First-principles data

With SevenNet-l3i5 (machine-learned potential), we obtain for rhombohedral Li3AgCl4 (R3m, #160) (biaxial ε∥ = +2%, (0001) plane) a volume per atom of 23.2 Å³ per atom.